DFT results

Within MS1, the (10-10) NaKRbSb surface (space group P-3m1, #164) (9.7-Å-thick slab) is found to have a calculated smallest direct gap of 0.303 eV.

Within HSE12, the (010) potassium cyanide surface (space group Cc, #9) (8.7-Å-thick slab) is found to have a calculated smallest direct gap of 6.970 eV.

Within HSE06, the (100) TiZrAs2Te2 surface (space group Imm2, #44) (3.6-Å-thick slab) is found to have a calculated smallest direct gap of 0.418 eV.

Within HSE06+D3(BJ), a 2D slab of Mo2Nb2S3Se5 (space group Cm, #8) (thickness 1 layer) is found to have a calculated smallest direct gap of 0.524 eV.

Within SG4, the (010) Ga5NPAs3 surface (space group Cm, #8) (7.6-Å-thick slab) is found to have a calculated smallest direct gap of 1.362 eV.

the (010) AlGaBAs3 surface (space group Imm2, #44) (11.3-Å-thick slab) was studied in HSE03, where its calculated smallest direct gap equals 1.106 eV.

The (100) surface of BeAg2SnS4 (space group I-4) (5.6 Å film) was studied in HISS, where its calculated smallest direct gap equals 3.272 eV.

AlGa3Sc2N6 (space group C2/m, #12) was studied in HSE06, where its calculated smallest direct gap equals 2.990 eV.

the (001) MgLiCl2Br surface (space group P21/m, #11) (9.0-Å-thick slab) was studied in rVV10, where its calculated smallest direct gap equals 4.397 eV.

RbNa2SbO4 (space group I-42m) was studied in PBEsol, where its calculated smallest direct gap equals 2.770 eV.

the (010) LaSeO3F surface (space group P-1, #2) (13.4-Å-thick slab) was studied in r²SCAN, where its calculated smallest direct gap equals 4.506 eV.

Within HISS, the (010) Au4BaAs2 surface (space group C2/m, #12) (13.2-Å-thick slab) is found to have a calculated smallest direct gap of 0.187 eV.